DFT results

Au on Ga's site in zinc-blende GaAs (space group F-43m) (charge 0, spin 1, about C3v symmetry, nucleus: As with 3 Ga at 2.43 to 2.46 Å and 1 Au at 2.53 Å, 2.53 Å from the atom with the most spin, mean of 3 alike) was studied in HSE06 hybrid DFT (remark: the ground state is unsure; sensitive to the k-mesh; the isotropic part lacks core polarization; in a test radical the isotropic part was over 25% off the all-electron value), where its ⁷⁵As principal hyperfine coupling constant of smallest magnitude equals 14.9 MHz, its intermediate-magnitude principal value of the ⁷⁵As hyperfine tensor equals 25.0 MHz and its largest-magnitude principal value of the ⁷⁵As hyperfine tensor equals 152 MHz.